First-principles data

At the r2SCAN level, Ti6Sn2O (Fm-3m) shows a unit-cell parameter a of 8.324 Å, a mass per unit volume of 6.226 g/cc, a mean distance to the closest neighbouring atom of 2.317 Å and a shortest interatomic distance d_min of 2.138 Å. According to r2SCAN, the point defect Cr_Si in Ta2Si (I4/mcm, #140) (1-in-8 replacement) has a unit-cell parameter a of 6.188 Å, a length of lattice vector c of 5.041 Å, a mean distance between the dopant and its 10 nearest neighbours of 2.584 Å and a relative change in volume per atom of 0.473 %. According to r2SCAN, Ge7Si7C2 (Cm, #8) has a unit-cell parameter a of 24.39 Å, a lattice parameter b of 3.753 Å and a length of lattice vector c of 6.449 Å. According to r2SCAN, Y substituting for Sr in SrCuBi (P4/nmm) (1 in 8) has a unit-cell parameter a of 4.749 Å, a length of lattice vector c of 7.133 Å, a mean distance between the dopant and its 10 nearest neighbours of 3.228 Å and a relative change in volume per atom of -1.606 %. According to r2SCAN, Ra2ScSbO6 (Fm-3m, #225) has a unit-cell parameter a of 8.324 Å. At the PBEsol level, the point defect Li_Bi in Bi2O2Te (I4/mmm, #139) (1-in-10 replacement) shows a unit-cell parameter a of 3.904 Å, a length of lattice vector c of 13.16 Å, a mean distance between the dopant and its 4 nearest neighbours of 2.064 Å and a relative change in volume per atom of 0.945 %. According to r2SCAN+D3(BJ), YBiO2I2 (P4mm, #99) has a unit-cell parameter a of 3.954 Å and a length of lattice vector c of 9.258 Å. At the r2SCAN+rVV10 level, SnReS4 (Pmma) shows a unit-cell parameter a of 9.553 Å, a lattice parameter b of 3.131 Å, a length of lattice vector c of 8.129 Å, a mass per unit volume of 5.916 g/cc, a mean distance to the closest neighbouring atom of 2.308 Å and a mean interlayer distance of 8.130 Å. According to PBEsol, Sr2In3Bi2 (C2/m, #12) has a unit-cell parameter a of 11.60 Å, a lattice parameter b of 5.224 Å, a length of lattice vector c of 7.434 Å, a mass per unit volume of 7.151 g/cc, a mean distance to the closest neighbouring atom of 3.129 Å and a β (conventional cell) of 104.8 degrees. At the r2SCAN level, La2Ru2GeSi (P4mm, #99) shows a unit-cell parameter a of 4.290 Å and a length of lattice vector c of 7.132 Å. According to r2SCAN, RhSn2 (Fm-3m, #225) has a unit-cell parameter a of 6.346 Å, a mass per unit volume of 8.847 g/cc, a mean distance to the closest neighbouring atom of 2.748 Å and a shortest interatomic distance d_min of 2.748 Å. Experimentally, RhSn2 (CoGe2 type) has a density of 9.39 g/cm³ (low-temperature form). According to PBEsol, a (001) slab of KMnO4 (≈11-Å-thick layer) has a unit-cell parameter a of 5.697 Å, a lattice parameter b of 9.046 Å, a mean distance to the closest neighbouring atom of 1.789 Å and a thickness d from the bottommost to the topmost atom of 10.46 Å. At the PBEsol level, Ag2Zn2Sn (P4/mbm, #127) shows a unit-cell parameter a of 7.798 Å, a length of lattice vector c of 2.907 Å, a mass per unit volume of 8.739 g/cc, a mean distance to the closest neighbouring atom of 2.698 Å and a shortest interatomic distance d_min of 2.603 Å. At the HSE06 level, the point defect Ru_Al in delafossite AgAlO2 (R-3m, #166) (1-in-7 replacement) shows a unit-cell parameter a of 2.922 Å, a length of lattice vector c of 18.35 Å, a mean distance between the dopant and its 6 nearest neighbours of 2.046 Å and a relative change in volume per atom of 2.410 %. At the r2SCAN level, In3GaP4 (P-4m2, #115) shows a unit-cell parameter a of 4.089 Å and a length of lattice vector c of 11.63 Å. According to r2SCAN, the point defect H_O in rutile GeO2 (1-in-16 replacement) has a unit-cell parameter a of 4.466 Å, a length of lattice vector c of 2.878 Å, a mean distance between the dopant and its 3 nearest neighbours of 1.939 Å and a relative change in volume per atom of 2.780 %.